First-principles data

Al₂Ba₆Se₉ in I4/m
functional: r²SCAN+rVV10
total magnetic moment per atom: 0.00 μ_B/atom

GeH₂O₆V₂ in Pnma
functional: r²SCAN
total magnetic moment per atom: 0.00 μ_B/atom

SnWO₄ (tin(II) tungstate) in I4₁/amd
functional: r²SCAN
total magnetic moment per atom: 0.00 μ_B/atom

K₂O₂Sr in Pbcn
functional: r²SCAN+rVV10
total magnetic moment per atom: 0.00 μ_B/atom